First-principles data

Si(001)/SiO₂ interface, model 2, Si dangling bond (backed by three Si, a model of the Pb1 centre) near the interface, 1.1 Å into the Si from interface 2, total charge +1, reaction: Si-H + H on an anion → bare Si + H2 | r²SCAN + transition-state theory with a kT/h prefactor (remark: one path at one site in one model; the H2 is bound to the site; the same calculation in HSE06 missed its lab check) | base-10 logarithm of the zero-point-corrected forward rate in s⁻¹ at 125 °C: 7.5 | base-10 logarithm of the zero-point-corrected forward rate in s⁻¹ at 400 °C: 9.9 | log10 of the backward rate constant in s⁻¹, including ZPE correction, at 125 °C: 9.0 | log10 of the backward rate constant in s⁻¹, including ZPE correction, at 400 °C: 10.8
a regular Zn-O bond near the interface of amorphous Al2O3 on amorphous InGaZn4O7, 0.2 Å into the amorphous Al2O3 from interface 1, total charge 0, reaction: Zn-O + H2O → Zn-OH + H-O | HSE06 + transition-state theory with a kT/h prefactor (remark: one path at one site in one model; not checked against measurements) | base-10 logarithm of the zero-point-corrected forward rate in s⁻¹ at 125 °C: -5.2 | base-10 logarithm of the zero-point-corrected forward rate in s⁻¹ at 400 °C: 2.5 | log10 of the backward rate constant in s⁻¹, including ZPE correction, at 125 °C: -2.9 | log10 of the backward rate constant in s⁻¹, including ZPE correction, at 400 °C: 3.8
Si dangling bond (two Si and one O back bonds) near the interface of HfO₂ on Si(001) with a SiO₂ interlayer, 0.5 Å into the Si from interface 4, the lower (001) face of Si against SiO2, total charge 0, reaction: Si-H → bare Si + H on a nearby anion | r²SCAN + transition-state theory with a kT/h prefactor (remark: one path at one site in one model; the same calculation in HSE06 missed its lab check) | base-10 logarithm of the zero-point-corrected forward rate in s⁻¹ at 125 °C: -20.2 | base-10 logarithm of the zero-point-corrected forward rate in s⁻¹ at 400 °C: -6.4
threefold-coordinated Si atom with one dangling bond and three C neighbours, near the interface between SiO₂ and 4H-SiC(11̄00), 0.3 Å into the 4H-SiC from interface 2, total charge 0, reaction: Si• + H2 → Si-H + H | HSE06 + transition-state theory with a kT/h prefactor (remark: one path at one site in one model; this method missed its lab check) | base-10 logarithm of the zero-point-corrected forward rate in s⁻¹ at 125 °C: 4.6 | base-10 logarithm of the zero-point-corrected forward rate in s⁻¹ at 400 °C: 8.2
near-interface oxygen vacancy in a-HfO₂/a-In₃GaZn₂O₈, 2.0 Å into the amorphous HfO2 from interface 1, total charge +2, reaction: H in the O vacancy + H on a nearby anion → the vacancy + H2 | HISS + transition-state theory with a kT/h prefactor (remark: one path at one site in one model; not checked against measurements) | base-10 logarithm of the zero-point-corrected forward rate in s⁻¹ at 125 °C: 8.3 | base-10 logarithm of the zero-point-corrected forward rate in s⁻¹ at 400 °C: 10.4 | log10 of the backward rate constant in s⁻¹, including ZPE correction, at 125 °C: 10.1 | log10 of the backward rate constant in s⁻¹, including ZPE correction, at 400 °C: 11.5
N dangling bond (backed by two Si) near the interface of nitrided SiO2 on Si0.75Ge0.25(110) strained to Si, 0.3 Å into the amorphous SiO2 from interface 2, total charge 0, reaction: N-H → bare N + H in a nearby bond | HSE06 + transition-state theory with a kT/h prefactor (remark: one path at one site in one model; the bonds that change differ from those named; not checked against measurements) | base-10 logarithm of the zero-point-corrected forward rate in s⁻¹ at 125 °C: -25.3 | base-10 logarithm of the zero-point-corrected forward rate in s⁻¹ at 400 °C: -9.5
near-interface Si dangling bond (back bonds: 2 N, 1 O) in Si₄O₅N₂ on Si(001), 1.9 Å into the amorphous Si4O5N2 from interface 1, total charge 0, reaction: Si• + H2 → Si-H + H | r²SCAN + transition-state theory with a kT/h prefactor (remark: one path at one site in one model; not checked against measurements) | base-10 logarithm of the zero-point-corrected forward rate in s⁻¹ at 125 °C: 6.2 | base-10 logarithm of the zero-point-corrected forward rate in s⁻¹ at 400 °C: 9.2
silicon dangling bond back-bonded to three silicon atoms near the interface of Al₂O₃ with Si(001), 0.9 Å into the Si from interface 1, the upper (001) face of Si against Al2O3, total charge 0, reaction: Si-H + HF → Si-F + H2 | r²SCAN + transition-state theory with a kT/h prefactor (remark: one path at one site in one model; the bonds that change differ from those named; not checked against measurements) | base-10 logarithm of the zero-point-corrected forward rate in s⁻¹ at 125 °C: -8.9 | base-10 logarithm of the zero-point-corrected forward rate in s⁻¹ at 400 °C: 0.2 | log10 of the backward rate constant in s⁻¹, including ZPE correction, at 125 °C: -10.0 | log10 of the backward rate constant in s⁻¹, including ZPE correction, at 400 °C: -0.4
silicon dangling bond back-bonded to three silicon atoms near the interface of Si₂N₂O with Si(001), 1.0 Å into the Si from interface 2, total charge 0, reaction: Si• + H2 → Si-H + H | r²SCAN+rVV10 + transition-state theory with a kT/h prefactor (remark: one path at one site in one model; the released atom ends up bonded, not free; an end point may not be fully relaxed; the same calculation in HSE06 missed its lab check) | base-10 logarithm of the zero-point-corrected forward rate in s⁻¹ at 125 °C: 4.8 | base-10 logarithm of the zero-point-corrected forward rate in s⁻¹ at 400 °C: 8.3
an O vacancy near the interface of amorphous SiO2 on amorphous InGaZnO4, 3.1 Å into the amorphous InGaZnO4 from interface 2, total charge +1, reaction: H in the O vacancy → the vacancy + H on a nearby anion | HISS + transition-state theory with a kT/h prefactor (remark: one path at one site in one model; not checked against measurements) | base-10 logarithm of the zero-point-corrected forward rate in s⁻¹ at 125 °C: -1.5 | base-10 logarithm of the zero-point-corrected forward rate in s⁻¹ at 400 °C: 4.6
near-interfacial V_O in Si₀.₇₅Ge₀.₂₅(001)/SiO₂/HfO₂ (Si₀.₇₅Ge₀.₂₅ pseudomorphic to Si), 0.7 Å into the amorphous SiO2 from interface 1, the upper (001) face of Si0.75Ge0.25 against SiO2, total charge 0, reaction: Si-Si + H2 → Si-H + H-Si | r²SCAN+rVV10 + transition-state theory with a kT/h prefactor (remark: one path at one site in one model; the reactants have a lower arrangement; not checked against measurements) | base-10 logarithm of the zero-point-corrected forward rate in s⁻¹ at 125 °C: -0.5 | base-10 logarithm of the zero-point-corrected forward rate in s⁻¹ at 400 °C: 5.2
oxygen vacancy (V_O) close to the interface of arsenic-terminated In₀.₅Ga₀.₅As(001) with Al₂O₃, 5.2 Å into the amorphous Al2O3 from interface 1, the upper As-terminated (001) face of In0.5Ga0.5As against Al2O3, total charge +1, reaction: H in the O vacancy → the vacancy + H on a nearby anion | HISS + transition-state theory with a kT/h prefactor (remark: one path at one site in one model; not checked against measurements) | base-10 logarithm of the zero-point-corrected forward rate in s⁻¹ at 125 °C: -30.3 | base-10 logarithm of the zero-point-corrected forward rate in s⁻¹ at 400 °C: -12.4
a Si dangling bond (backed by one Ge, one O and one Si) near the interface of HfO2/SiO2 on Si0.5Ge0.5(001) strained to Si, 0.4 Å into the Si0.5Ge0.5 from interface 4, the lower (001) face of Si0.5Ge0.5 against SiO2, total charge 0, reaction: Si-H → bare Si + H in a nearby bond | r²SCAN + transition-state theory with a kT/h prefactor (remark: one path at one site in one model; the bonds that change differ from those named; the same calculation in HSE06 missed its lab check) | base-10 logarithm of the zero-point-corrected forward rate in s⁻¹ at 125 °C: -21.1 | base-10 logarithm of the zero-point-corrected forward rate in s⁻¹ at 400 °C: -7.0 | log10 of the backward rate constant in s⁻¹, including ZPE correction, at 125 °C: 0.6 | log10 of the backward rate constant in s⁻¹, including ZPE correction, at 400 °C: 5.9
a regular Si-O bond near the interface of amorphous HfO2 on amorphous SiO2, 1.3 Å into the amorphous SiO2 from interface 1, total charge 0, reaction: Si-O + H2 → Si-H + H-O | HSE06 + transition-state theory with a kT/h prefactor (remark: one path at one site in one model; not checked against measurements) | base-10 logarithm of the zero-point-corrected forward rate in s⁻¹ at 125 °C: -38.8 | base-10 logarithm of the zero-point-corrected forward rate in s⁻¹ at 400 °C: -17.4
regular zinc-oxygen bond near the interface of amorphous HfO₂ on amorphous InGaZn₄O₇, 0.2 Å into the amorphous HfO2 from interface 1, total charge 0, reaction: among the atoms of Zn-O + HF, a step that breaks Zn-O, Zn-O, Hf-O, Hf-F, Hf-O, Hf-O, Hf-F, Hf-O and O-H and forms Ga-O, Hf-O, Hf-O, Hf-O, Hf-F, Hf-F and O-H | r²SCAN + transition-state theory with a kT/h prefactor (remark: one path at one site in one model; a more direct path may be much lower; not checked against measurements) | base-10 logarithm of the zero-point-corrected forward rate in s⁻¹ at 125 °C: -7.4 | base-10 logarithm of the zero-point-corrected forward rate in s⁻¹ at 400 °C: 1.1 | log10 of the backward rate constant in s⁻¹, including ZPE correction, at 125 °C: -2.7 | log10 of the backward rate constant in s⁻¹, including ZPE correction, at 400 °C: 3.9
near-interface oxygen vacancy in a-Al₂O₃/a-InGa₃Zn₂O₈, 1.1 Å into the amorphous InGa3Zn2O8 from interface 1, total charge 0, reaction: the O vacancy + H2 → 2 H on its cations | HSE06 + transition-state theory with a kT/h prefactor (remark: one path at one site in one model; not checked against measurements) | base-10 logarithm of the zero-point-corrected forward rate in s⁻¹ at 125 °C: 5.7 | base-10 logarithm of the zero-point-corrected forward rate in s⁻¹ at 400 °C: 8.9 | log10 of the backward rate constant in s⁻¹, including ZPE correction, at 125 °C: -6.5 | log10 of the backward rate constant in s⁻¹, including ZPE correction, at 400 °C: 1.7
V_N near the Si₃N₄/GaN interface on the polar faces of GaN, 0.8 Å into the GaN from interface 2, the N face, (000-1), of GaN against Si3N4, total charge +2, reaction: H in the N vacancy → the vacancy + H on a nearby anion | HSE06 + transition-state theory with a kT/h prefactor (remark: one path at one site in one model; not checked against measurements) | base-10 logarithm of the zero-point-corrected forward rate in s⁻¹ at 125 °C: -9.5 | base-10 logarithm of the zero-point-corrected forward rate in s⁻¹ at 400 °C: -0.1 | log10 of the backward rate constant in s⁻¹, including ZPE correction, at 125 °C: -30.0 | log10 of the backward rate constant in s⁻¹, including ZPE correction, at 400 °C: -12.2
normal Si–Si bond in the vicinity of the Si₀.₅Ge₀.₅(001)/SiO₂ interface (Si₀.₅Ge₀.₅ at the in-plane lattice constant of Si), 1.6 Å into the Si0.5Ge0.5 from interface 1, total charge 0, reaction: among the atoms of Si-Si + H2O, a step that breaks Si-Si and O-H and forms Si-O, Si-H and Si-O | r²SCAN + transition-state theory with a kT/h prefactor (remark: one path at one site in one model; a more direct path may be much lower; not checked against measurements) | base-10 logarithm of the zero-point-corrected forward rate in s⁻¹ at 125 °C: -15.7 | base-10 logarithm of the zero-point-corrected forward rate in s⁻¹ at 400 °C: -3.8 | log10 of the backward rate constant in s⁻¹, including ZPE correction, at 125 °C: -13.6 | log10 of the backward rate constant in s⁻¹, including ZPE correction, at 400 °C: -2.6
Ga dangling bond back-bonded to three N atoms near the interface of SiO₂ on the polar faces of GaN, 0.7 Å into the GaN from interface 1, the Ga face, (0001), of GaN against SiO2, total charge 0, reaction: Ga• + H2 → Ga-H + H | HISS + transition-state theory with a kT/h prefactor (remark: one path at one site in one model; the released atom ends up bonded, not free; more than one step, with one saddle converged; the reactants have a lower arrangement; not checked against measurements) | base-10 logarithm of the zero-point-corrected forward rate in s⁻¹ at 125 °C: 6.0 | base-10 logarithm of the zero-point-corrected forward rate in s⁻¹ at 400 °C: 9.1
near-interface N dangling bond with two Si back bonds for Si₃N₄ on polar-oriented Al₀.₂₅Ga₀.₇₅N, 5.2 Å into the amorphous Si3N4 from interface 1, the metal face, (0001), of Al0.25Ga0.75N against Si3N4, total charge 0, reaction: N• + H2 → N-H + H | r²SCAN+rVV10 + transition-state theory with a kT/h prefactor (remark: one path at one site in one model; not checked against measurements) | base-10 logarithm of the zero-point-corrected forward rate in s⁻¹ at 125 °C: 6.2 | base-10 logarithm of the zero-point-corrected forward rate in s⁻¹ at 400 °C: 9.2 | log10 of the backward rate constant in s⁻¹, including ZPE correction, at 125 °C: 4.7 | log10 of the backward rate constant in s⁻¹, including ZPE correction, at 400 °C: 8.3
a regular O atom near the interface of amorphous HfO2 on amorphous InGa3Zn2O8, 0.7 Å into the amorphous InGa3Zn2O8 from interface 1, total charge +1, reaction: O-H → H on another O, sought towards the channel's middle | HSE06 + transition-state theory with a kT/h prefactor (remark: one path at one site in one model; not checked against measurements) | base-10 logarithm of the zero-point-corrected forward rate in s⁻¹ at 125 °C: 5.1 | base-10 logarithm of the zero-point-corrected forward rate in s⁻¹ at 400 °C: 8.5 | log10 of the backward rate constant in s⁻¹, including ZPE correction, at 125 °C: 6.7 | log10 of the backward rate constant in s⁻¹, including ZPE correction, at 400 °C: 9.5
regular Ge-O bond near the interface of GeO2 on Ge(001), 1.4 Å into the amorphous GeO2 from interface 1, total charge 0, reaction: Ge-O + HF → Ge-F + H-O | HISS + transition-state theory with a kT/h prefactor (remark: one path at one site in one model; may include a change elsewhere in the stack; the reactants have a lower arrangement; not checked against measurements) | base-10 logarithm of the zero-point-corrected forward rate in s⁻¹ at 125 °C: 5.2 | base-10 logarithm of the zero-point-corrected forward rate in s⁻¹ at 400 °C: 8.6
vacant O site near the junction of HfO₂ with the (001) surface of Si, 1.1 Å into the amorphous HfO2 from interface 1, the upper (001) face of Si against HfO2, total charge +1, reaction: H in the O vacancy → the vacancy + H on a nearby anion | HISS + transition-state theory with a kT/h prefactor (remark: one path at one site in one model; not checked against measurements) | base-10 logarithm of the zero-point-corrected forward rate in s⁻¹ at 125 °C: -8.1 | base-10 logarithm of the zero-point-corrected forward rate in s⁻¹ at 400 °C: 0.7